{"compound": "Mg2HgCdTe4", "space_group": "I-42m", "method": "G0W0 with spin-orbit coupling", "calculated bandgap energy [eV]": 1.95}
{"compound": "SrMg2Sb2", "space_group": "P-3m1", "method": "hybrid DFT (HSE06)", "calculated bandgap energy [eV]": 1.51}